DFT results

When a surface Ti atom (bonded to 5 N, and to N of the adsorbate; level with the adsorbate-free surface's top heavy atom; one of 2 alike) beside the adsorbed product of the step HfCp(NMe2)3 → Hf(C5H5)(NMe2)2* + NMe2* on clean (100) surface of TiN (adsorbed at an areal density of 0.86/nm²) is calculated with r2SCAN+rVV10 (remark: the program warned about the relaxation's electronic state; the product may have lower forms), the Ti-N bond length (min) is 2.07 Å, the longest Ti-N bond distance is 2.20 Å and the length of the Ti-N bond to the adsorbed species is 2.28 Å.